Computed values

According to PBEsol, the band of the Si-O stretch of O bonded to La and Si (the higher in wavenumber of 2 such; one mode per cell) at the reacting site after the step La-O-H* + Hf(NMe2)4 → La-O-Hf(NMe2)3* + HNMe2 (earlier: LaCp3 binds at O-H and loses Cp as CpH, then H2O replaces the grafted group's Cp with OH, releasing CpH (twice)) on alpha-cristobalite SiO2 (101) surface carrying 4.9 × 10¹⁴ single silanols/cm² (A_cell = 1.6 nm²) (remark: another conformer than in r2SCAN+rVV10; other bonds also changed, which the equation doesn't show; the product may have lower forms) has a mean length of the stretching bonds of 1.597 Å.